First-principles data

At the vdW-DF-cx level, Zn₂MgO₃ (space group Imm2, No. 44) (15 GPa) shows a mean atomic volume of 11.0 Å^3/atom.

At the r²SCAN level, ZrSn₂SiGe₄ (space group Cm, No. 8) (Cm configuration, 0% heteroatomic pairs) shows a mass density of 5.336 g/cm^3, a mean nearest-neighbour distance of 2.520 Å, a cell length a of 13.24 Å, a lattice parameter b of 8.405 Å, a cell parameter along the c axis of 9.687 Å and a cell angle beta (conventional cell) of 131.7 degrees.

According to r²SCANh, AlFeLa₂O₆ (space group R3̄, No. 148) (remark: not the ground state) has a magnetic moment per atom of 0.50 μB/atom.

According to MACE-MPA-0 (machine-learned potential), aluminum orthoniobate (space group Pmn2₁, No. 31) has a formation enthalpy of -2.77 eV atom⁻¹.

According to GGA-PBEsol, MnP-type iron(III) phosphide (space group Pnma, No. 62) has a formation enthalpy of -0.71 eV atom⁻¹. Experiment gives it a formation enthalpy of -30 kcal/mol (298 K).

According to PW91, NaMgHBr2 (space group P2/m) has an effective mass of electrons of 0.38 m0.

According to GGA-PBEsol, YGdSi₄ (space group I4̄m2, No. 119) has a cell length a of 3.952 Å, a cell parameter along the c axis of 14.42 Å, a mass density of 5.287 g/cm^3 and a mean nearest-neighbour distance of 2.565 Å.

According to PET-OMat-S (machine-learned potential), Sn₃P₄ (space group P6₃/m, No. 176) (remark: without LO-TO splitting) has a highest-frequency Γ mode without LO–TO splitting of 355 cm-1.

According to r²SCAN, TlAuSe₂ (space group I4̄m2, No. 119) (biaxially strained by -0.5% in the (001) plane) has a cell length a of 3.758 Å, a cell parameter along the c axis of 14.62 Å, a mass density of 9.001 g/cm^3, a mean nearest-neighbour distance of 2.717 Å, a shortest Se–X distance (X in the first shell) of 2.519 Å and a longest Se bond length in the first coordination shell of 2.519 Å.

At the GGA-PBE level, Al₂Zr₄SbP (space group Pm, No. 6) (biaxially strained by -1.5% in the (001) plane) shows a mean atomic volume of 19.6 Å^3/atom.

At the GGA-PBEsol level, TiTaC₂ (space group P4/mmm, No. 123) shows a softest optical mode frequency at q = 0 (negative if unstable) of 239.5 cm-1.

At the LAK level, Mo₂VS₃Se₃ (space group P3m1, No. 156) (in the NbMo₂S₃Se₃ lattice) shows a magnetic moment per atom of 0.10 μB/atom.

At the GGA-PBE level, GeSi₃O₈ (space group Pmmm, No. 47) (remark: without LO-TO splitting) shows a highest-frequency Γ mode without LO–TO splitting of 890 cm-1.

At the r²SCAN+D4 level, Rb₄Br₃Cl (space group Im3̄m, No. 229) (in the Cs₄Br₃Cl lattice) (remark: without LO-TO splitting) shows a highest-frequency Γ mode without LO–TO splitting of 80 cm-1.

According to PBE0@PBE, TlNaF2 (space group R-3m) (on the lattice of KNaF2) has a theoretical E_gap of 4.03 eV.

At the GGA-PBE level, BiMnNa (space group P4/nmm, No. 129) (biaxially strained by +0.75% in the (110) plane) shows a mean atomic volume of 25.9 Å^3/atom.

According to LDA, Re₄S₃Se₅ (space group P3m1, No. 156) (remark: doubtful: it includes the strain energy of another functional's geometry) has a formation enthalpy of -0.26 eV atom⁻¹.

At the GGA-PBE level, Fe₂Pd (space group Immm, No. 71) shows a magnetic moment per atom of 1.96 μB/atom.

According to GGA-PBE, CoCuAl2 (space group P4/mmm) (-1.5% uniaxial strain along [100]) has a density of electronic states g(E) within roughly 0.2 eV on either side of the Fermi level of 0.375 states/eV per atom, an avg. Fermi velocity vF of 5.743 10⁵ m/s, a DOS spin polarization near EF of 3.61 %, a largest local spin magnetic moment μ_spin of 0.499 μ_B, a strain energy of 1.283 meV atom⁻¹ and a uniaxial normal stress (compression negative) of -1.883 GPa.

According to HSE06@PBE, dolomite-type MgCdC2O6 (space group R-3) has a theoretical Eg^dir of 6.117 eV.

According to LDA, an atomically thin sheet of niobium(IV) selenide (under an in-plane biaxial strain of +0.5%) has a softest optical mode frequency at q = 0 (negative if unstable) of 126.1 cm-1.

According to MACE-MPA-0 (machine-learned potential), Sn₄Ni₄Co₃ (space group P3m1, No. 156) has a Hill shear modulus of 35.37 GPa, an E_VRH of 98.06 GPa, an elastic stiffness constant C11 of 217.2 GPa, an elastic stiffness constant C12 of 127.6 GPa, an elastic stiffness constant C13 of 91.40 GPa and an elastic stiffness constant C33 of 237.9 GPa.

According to r²SCAN, Co₂MnBiO₆ (space group Cmcm, No. 63) has a magnetic moment per atom of 0.40 μB/atom.

According to AM05, In₂Sn₃O₆ (space group I4/mmm, No. 139) (in the Pb₃In₂O₆ lattice) (remark: doubtful: the gap is so narrow that the bands may be inverted) has a reciprocal of the direction-averaged inverse hole effective mass of 0.563 m0.